According to HISS, a (110) film of Sc2NiGa (about 9 Å thick (on the ordered crystal's own axes), with Co for the outermost Ni) has a work function of 3.72 eV.
At the HSE06 level, an ordered Ba$_{0.8}$Sr$_{0.2}$Zn(110) slab [P4/mmm, #123] (11.2 Å film) shows a work function of 2.52 eV.
According to r²SCAN, the (110) facet of W-Ir-Al compound WIr$_5$Al$_4$ [P4/mmm, #123] (8.2 Å film) has a work function of 5.08 eV.
At the r2SCAN+rVV10 level, the (110) surface of TaRuFeAl [F-43m] (17.0 Å film) (remark: doubtful: the cells may be in different spin or electronic states, so their differences needn't come from the stated change) shows a work function of 4.69 eV.
According to SOGGA, the (11$\bar{2}$0) facet of Y-Ni-Cu compound YNi$_2$Cu [R$\bar{3}$m, #166] (4.0 Å film) has a work function of 4.25 eV.
At the HSE06 level, a (10-10) film of hafnium silver antimonide (Hf$_6$AgSb$_2$) (about 13 Å thick (on the ordered crystal's own axes), with Ti for the outermost Hf) (remark: doubtful) shows a work function of 3.76 eV.
According to r²SCAN, the (0001) facet of Pt-Sn compound Pt$_3$Sn [P6$_3$/mmc, #194] (9.2 Å film) has a work function of 5.18 eV.
At the LDA level, the (110) facet of zirconium platinum silicide (Zr$_2$Pt$_3$Si$_4$) [Cmce, #64] (7.6 Å film) shows a work function of 4.59 eV.
At the r²SCAN level, the (100) facet of Sr-La-Pt compound SrLa$_4$Pt$_4$ [I4/m, #87] (4.8 Å film) shows a work function of 2.95 eV.
According to HSE06, a $\mathrm{Sc_{W}}$ center in a sheet of tungsten molybdenum sulfide (WMo$_2$S$_6$) (1 in 4) has a work function of 6.13 eV.
At the vdW-DF2 level, a (100) film of Mg-Pt-In compound MgPt$_2$In (about 8 Å thick ({110} on the underlying tetragonal axes)) shows a work function of 4.09 eV.
According to r²SCAN, the (101) facet of calcium tantalum germanide (CaTaGe) [P4/nmm, #129] (10.8 Å film) has a work function of 2.37 eV.